DFT results

crystal  space group  system  functional  remark  result
the reaction cyclo[CCCHCHCH]* → CCHCHCHC* on Mo(110) precovered with 10.7 O per nm²  -  1.12 nm² cell  rev-vdW-DF2  the layer has a lower arrangement that the search missed  magnitude of the imaginary frequency at the transition state in the rigid-slab approximation 311 1/cm; q_ads(TS), net Bader charge -1.04 e
hexagonal BN  -  N_B-C_B associate, at the measured lattice, charge 0, spin 1/2, about C1 symmetry, nucleus: N with 1 C at 1.28 Å and 1 B at 1.44 Å, 2.21 Å from the atom with the most spin  r²SCAN on HSE06 geometries  in a test radical the isotropic part was over 25% off the all-electron value  ¹⁴N Fermi contact hyperfine constant 35.8 MHz; ¹⁴N anisotropic hyperfine constant b (A∥ = a + 2b) 4.01 MHz
acac loss from adsorbed SiI2OC(CH3)(CHC(CH3)(O)), giving acac* + SiI2*, on Co/Si-terminated CoSi2(110)  -  acac: acetylacetonate  rev-vdW-DF2  -  O-Si bond length in the transition state (breaking bond) 2.73 angstrom; magnitude of the imaginary frequency at the transition state in the rigid-slab approximation 11 1/cm; q_ads(TS), net Bader charge -2.05 e; ZPVE correction to the forward barrier height -0.02 eV
calcium and zirconium co-doped GaN, hexagonal BN-like polymorph with planarity enforced, 8.33% and 8.33% of cation sites respectively  -  -2% biaxial strain relative to the wurtzite phase's (0001) plane, one Ga40Ca4Zr4N48 SQS cell  r²SCAN+rVV10  -  effective coordination number of nitrogen 3.0; mean bond length around N 1.870 angstrom
amorphous oxide of Ga and Zn in the atomic ratio 1:2  -  Zn atom (bonded to 3 O and 1 H; to 4 O without the defect; 1.92 Å from the defect) at an O vacancy holding two H (charge 0; as two H on metals; the missing O was bonded to 1 Ga and 3 Zn; nearest metals Zn at 2.0 Å, Ga at 2.2 Å, Zn at 2.3 Å, Zn at 2.3 Å and Ga at 3.3 Å)  r²SCAN  such values missed their lab check; a learned potential made the glass  zinc-67 quadrupolar coupling C_Q 37.9 MHz; η_Q 0.24
water-only wet etch step on an oxidized Ti nitride surface (cluster TiF3-NHTi(OH)3, Ti-N bond hydrolyzed)  -  hydrolysis in pure water, 3 additional explicit water molecules  ωB97M-V/C-PCM//B3LYP-D4  this method missed its lab check; the metal has fewer neighbors than in many solids, so may react far more easily than its film; the metal may hold too few waters; ωB97M-V's barriers on metals are below measured ones; forms with a further bridge, which can be much lower, were left out  maximum Gibbs energy rise from the reactants or any minimum to a later transition state at 25 °C 31.2 kJ mol⁻¹; log10 k (Eyring, per bond, k in s⁻¹, 25 °C, pure water) 7.3
hydroxylated α-Al2O3(0001) (15.3 bridging OH/nm²)  -  band of the antisymmetric C-H stretch of CH2 bonded to C and Si (mixed with the antisymmetric C-H stretch of CH3 bonded to C; one mode per cell) at the reacting site after the step O-H* + Si(nPr)Cl3 → O-Si(nPr)Cl2* + HCl, 1.4 nm² per periodic cell  r²SCAN+rVV10  not checked against measurements; the product may have lower forms  infrared band strength per cell for out-of-plane polarisation 0.2 km/mol
Al7BN8  Cm  Fe_B, ordered alloy  r²SCAN  -  nearest-neighbor Fe-N distance (charge state +2) 1.84 angstrom; displacement of Fe from the lattice site in charge state +2 0.11 angstrom; nearest-neighbor Fe-N distance (charge state +1) 1.88 angstrom; displacement of Fe from the lattice site in charge state +1 0.10 angstrom; nearest-neighbor Fe-N distance (charge state -1) 2.05 angstrom; displacement of Fe from the lattice site in charge state -1 0.10 angstrom
polar orthorhombic (Pca21) Hf0.75Zr0.25O2 with Si on 6.25% of the cation sites  -  stress-free, one quasi-random Hf23Zr7Si2O64 cell, uniform polarization reversal through the tetragonal structure  LDA  not checked against measurements; the tetragonal structure is distorted  switching barrier E_b 28.2 meV per formula unit; energy of the polarization-reversed state with respect to the starting state, for a fixed dopant arrangement 8.6 meV per formula unit; half the switched polarization along c 46.5 μC/cm²
ZB GaAs  -  Ga_As-Ga_As associate, charge 0, spin 1, about Cs symmetry, nucleus: As with 4 Ga at 2.45 to 2.47 Å, 3.98 Å from the atom with the most spin  DD-PBE0 on HSE06 geometries  the ground state is unsure  eQV_zz/h at the ⁷⁵As nucleus -5.70 MHz; Voronoi spin population of the atom 0.051 electrons
interstitial H near the interface of pseudomorphic Ge on Si(001)  -  4.1 Å deep in the Si from interface 1, bonds to 2 Si at charge +1 vs. 1 Si at charge -1  HSE06  one site in one model  total spin moment in charge state -1 0.00 μB; shortest bond length of the H atom, to Si, charge state -1 1.710 angstrom; IAO partial charge on H (charge state -1) -0.24 e
Si-Si bond cleavage in Si(OH)3-Si(SiH3)3 (a cluster model of silicon) by F⁻ in aqueous solution  -  associative attack at 1 molar etchant, with 3 more water molecules included explicitly  ωB97M-V/SMD//B3LYP-D4  this method missed its lab check  electronic energy of the pre-reaction complex with respect to the separated reactants -61.3 kJ mol⁻¹; electronic energy of the Si–F bond-forming first transition state with respect to the separated reactants -43.1 kJ mol⁻¹; ΔE_el (separated reactants → INT1 adduct) -61.1 kJ mol⁻¹; electronic energy ΔE of intermediate 2 (after bond scission, with a new group bound to the centre) referenced to the free reactants -91.2 kJ mol⁻¹; E_elec(TS3, H transfer) − ΣE_elec(isolated reactants) -51.1 kJ mol⁻¹; electronic energy change from the isolated reactants to the product complex -138.1 kJ mol⁻¹
a shorted capacitor of polar (Pca21) Hf0.5Zr0.5O2 (001) between Ti-ended TiN(111) electrodes  -  8 cation planes thick, ordered alloy, rock-salt TiN strained to fit the film, abrupt single-domain model, polarization counted from cubic fluorite, with Sc in place of all the outermost cations and 1/2 O removed for each outermost cation at its top interface, at the bottom electrode  TASK on r²SCAN+rVV10 geometries  the same calculation in r2SCAN+rVV10 missed its lab check; electrons in the film probably pin an interface's barrier; includes any change in the interface's bonding  n-type SBH difference between polarization states (away from minus toward the electrode) 0.50 eV
an O vacancy with added S near the interface of amorphous Al2O3 on β-Ga2O3(-201)  -  1.1 Å into the amorphous Al2O3 from interface 1  HSE06  one site in one model; this method missed its lab check  33S isotropic hyperfine interaction at the main spin-bearing atom, charge state +1 43.4 MHz
the reaction Hf(N(CH3)2)4* + H* → Hf(N(CH3)2)3* + HN(CH3)2* on Hf/N-terminated HfN(100)  -  -  harmonic transition-state theory on optB88-vdW//rev-vdW-DF2  the same calculation in rev-vdW-DF2 missed its lab check on barriers; the saddle is only one stage's, and another may be higher; DFT didn't follow the whole path  log10 of the site-normalized backward rate constant in s⁻¹ at unit coverages, 300 °C -0.2
adsorbate-free Ag(111) surface  -  ordered monolayer of the amine C12H27N (R-NH2 → RNH2*, R = dodecyl), 3.97 molecules per square nanometre, with 2 in the computational cell  r²SCAN+rVV10 on rev-vdW-DF2 geometries  not checked against measurements  SAM formation energy per molecule vs the unfunctionalized surface and gas-phase precursor (negative if exothermic) -1.53 eV; work function Φ of the uncoated substrate 4.55 eV
the reaction Al(CH3)3* → Al(CH3)2* + CH3* on Rh(211) precovered with 1.7 acac per nm²  -  1.78 nm² cell, acac: acetylacetonate  RPBE//rev-vdW-DF2  an adsorbed state may be short-lived; it may split as it lands; only an estimate, as no saddle converged  reaction barrier measured from the adsorbed reactant 0.29 eV
MoS2  P63/mmc  2H polytype, in tension along [10-10], other stresses relaxed  r²SCAN+rVV10  -  stored elastic energy at 30% elongation 588.5 meV/atom
transition state for diffusion of H into the Si-terminated hexagonal MoSi2(10-11) surface  -  the weakest-bound atom of a 9.8 H atoms/nm² adlayer (7 per cell), others kept on the surface, between its most stable site within 2.15 Å below the surface and that 2.15–4.3 Å deep  rev-vdW-DF2  -  signed vertical distance of H above the clean slab's top atoms -3.27 angstrom; distance between H and the closest Si atom 1.63 angstrom; distance between H and the closest Mo atom 1.74 angstrom; nearest-neighbor H–H distance between this atom and the rest of the layer 4.27 angstrom; net charge on hydrogen (Bader partitioning) -0.65 e
m-ZrO2  -  Sr_Zr-N_O associate, charge +2, spin 1/2, on the O site with 3 Zr at a mean 2.09 Å, about C1 symmetry, nucleus: Zr with 7 O at 2.01 to 2.32 Å and 1 N at 2.63 Å, 2.63 Å from the atom with the most spin  HSE06  -  ⁹¹Zr quadrupole coupling constant C_Q 54.4 MHz; quadrupolar asymmetry parameter η_Q 0.42; Voronoi spin population of the atom -0.001 electrons; atomic s spin population ρ_s (PAW sphere) 0.001 electrons; d-orbital spin population in the atom's PAW sphere -0.002 electrons
amorphous In-Ga-Zn oxide (In:Ga:Zn = 1:3:2)  -  Ga atom (neighbours O at 1.81, 1.85, 1.87 and 1.88 Å; nearest metal Ga at 2.79 Å; 3.96 Å from the defect) at an O vacancy (charge +2; the missing O was bonded to 1 In and 2 Ga; nearest metals In at 2.2 Å, Ga at 2.4 Å, Ga at 2.8 Å, Ga at 2.9 Å and Zn at 3.0 Å)  r²SCAN  not checked against measurements; a learned potential made the glass; without the cell's charged background, about 0.2 eV higher per unit of positive charge; with the core hole its sign may differ  Ga 1s binding energy shift in the initial-state approximation, relative to the Ga mean in the pristine film 0.74 eV; initial-state contribution to the Ga 1s binding energy shift, referenced to the same atom with no defect present 0.87 eV
6-atom Zn cluster on the clean buckled-dimer Ge(100)-p(2×2) surface  -  without surface reaction  r²SCAN+rVV10  this method missed its lab check; may include a change of the surface itself; an atom lies within the surface  heaped or upright minus flat-lying energy difference 0.94 eV
an O vacancy holding one H in amorphous Al-Sn-Zn oxide (Al:Sn:Zn = 1:2:4)  -  -  r²SCAN  a learned potential made the glass; not checked against measurements; the RPA puts such levels lower in energy; some of its traps are shallow in r2SCAN, and may ionise in a larger cell; at some sites another trap is over 1 eV lower  standard deviation over sites of the Fermi level at which charge states +1 and -1 have equal formation energy 0.34 eV; site-to-site variation (standard deviation) of the +1/-1 level, after any energetically favourable hop at each charge 0.32 eV
H-covered AlN(000-1) surface  -  reaction NH2(g) + H* → NH3(g) (abstraction by a radical) at a surface N atom, top layer 75% H-covered, surface cell of 1.00 nm²  r²SCAN+rVV10  not checked against measurements  reactant adsorption energy (negative if bound) -0.57 eV; ΔE_rxn (separated reactants → separated products) -0.08 eV; reaction energy from isolated reactants to adsorbed products (before desorption) -0.52 eV; E_des of the gas-phase product 0.44 eV